## bond scission in a free Ru(C6H6) molecule yielding Ru and C6H6
r2SCAN-D4//ωB97X-D3(BJ) results
remark: not checked against measurements; an atom's spin-orbit lowering may be too small
bond dissociation energy at 0 K: 1.90 eV

## the gas-phase dissociation MoO2F → MoOF + O
PBE0-D3(BJ)//ωB97X-D3(BJ) results
remark: not checked against measurements
bond dissociation energy at 0 K: 6.05 eV

## the gas-phase dissociation HfFCl2 → HfCl2 + F
PBE0-D3(BJ)//ωB97X-D3(BJ) results
remark: not checked against measurements
bond dissociation energy at 0 K: 6.76 eV

## removal of one iodine atom from an isolated CH2ClI molecule to leave CH2Cl
ωB97M-V//ωB97X-D3(BJ) results
remark: not checked against measurements
bond dissociation energy at 0 K: 2.02 eV

## the gas-phase dissociation In(NH2)3 → In(NH2)2 + NH2
ωB97M-V//ωB97X-D3(BJ) results
remark: not checked against measurements
bond dissociation energy at 0 K: 3.08 eV

## the gas-phase dissociation SiMe3(O2CH) → SiMe2(O2CH) + CH3
PBE0-D3(BJ)//ωB97X-D3(BJ) results
remark: not checked against measurements
bond dissociation energy at 0 K: 3.82 eV

## gas-phase dissociation GeH(OMe)3 → Ge(OMe)3 + H
ωB97M-V//ωB97X-D3(BJ) results
remark: not checked against measurements
bond dissociation energy at 0 K: 3.46 eV

## gas-phase dissociation BCl3(PMe3) → BCl3 + PMe3
r2SCAN-D4//ωB97X-D3(BJ) results
remark: not checked against measurements
bond dissociation energy at 0 K: 1.31 eV

## bond scission in a free Al(AsH3) molecule yielding Al and AsH3
PBE0-D3(BJ)//ωB97X-D3(BJ) results
remark: not checked against measurements
bond dissociation energy at 0 K: 0.34 eV

## gas-phase dissociation SnMe3(dmp) → SnMe2(dmp) + CH3, dmp: 3-dimethylaminopropyl
PBE0-D3(BJ)//ωB97X-D3(BJ) results
remark: not checked against measurements
bond dissociation energy at 0 K: 2.80 eV

## gas-phase dissociation Ni(MeCp)H → Ni(MeCp) + H
ωB97M-V//ωB97X-D3(BJ) results
remark: not checked against measurements
bond dissociation energy at 0 K: 2.82 eV

## gas-phase dissociation SiMe3(NHMe) → SiMe3 + NHMe
r2SCAN-D4//ωB97X-D3(BJ) results
remark: not checked against measurements
bond dissociation energy at 0 K: 4.00 eV

## gas-phase dissociation AlMeBr2 → AlBr2 + CH3
r2SCAN-D4//ωB97X-D3(BJ) results
remark: not checked against measurements
bond dissociation energy at 0 K: 3.21 eV

## removal of one hydrogen atom from an isolated CH2Br molecule to leave CHBr
r2SCAN-D4//ωB97X-D3(BJ) results
remark: not checked against measurements; a ground state's spin is unsure
bond dissociation energy at 0 K: 4.42 eV

## removal of one hydrogen atom from an isolated IrH3 molecule to leave IrH2
PBE0-D3(BJ)//ωB97X-D3(BJ) results
remark: not checked against measurements
bond dissociation energy at 0 K: 3.07 eV

## gas-phase dissociation ZrCpMe → ZrMe + Cp
PBE0-D3(BJ)//ωB97X-D3(BJ) results
remark: not checked against measurements; a ground state's spin is unsure
bond dissociation energy at 0 K: 4.62 eV

## removal of one hydrogen atom from an isolated TeH(CF3) molecule to leave Te(CF3)
ωB97M-V//ωB97X-D3(BJ) results
remark: not checked against measurements
bond dissociation energy at 0 K: 2.71 eV

## the gas-phase dissociation IrMeCl → IrCl + CH3
CCSD(T)//ωB97X-D3(BJ) results
remark: not checked against measurements; a ground state's spin is unsure
bond dissociation energy at 0 K: 2.68 eV

## the gas-phase dissociation Zr(NH2)(NMe2)2 → Zr(NH2)(NMe2) + NMe2
PBE0-D3(BJ)//ωB97X-D3(BJ) results
remark: not checked against measurements; a ground state's spin is unsure
bond dissociation energy at 0 K: 3.91 eV

## the gas-phase dissociation IrH(CO) → IrH + CO
B2GP-PLYP-D3(BJ)//ωB97X-D3(BJ) results
remark: not checked against measurements; includes a large, rough spin-orbit shift
bond dissociation energy at 0 K: 2.68 eV

## the gas-phase dissociation TiCpH3 → TiCpH2 + H
r2SCAN-D4//ωB97X-D3(BJ) results
remark: not checked against measurements
bond dissociation energy at 0 K: 2.48 eV

## gas-phase dissociation ZnCl(StBu) → ZnCl + StBu
r2SCAN-D4//ωB97X-D3(BJ) results
remark: not checked against measurements
bond dissociation energy at 0 K: 3.33 eV

## cleavage of the InBr3–C2H4 bond in gas-phase InBr3(C2H4)
ωB97M-V//ωB97X-D3(BJ) results
remark: not checked against measurements
bond dissociation energy at 0 K: 0.53 eV

## gas-phase dissociation SiH2(SMe2) → SiH(SMe2) + H
ωB97M-V//ωB97X-D3(BJ) results
remark: not checked against measurements
bond dissociation energy at 0 K: 3.30 eV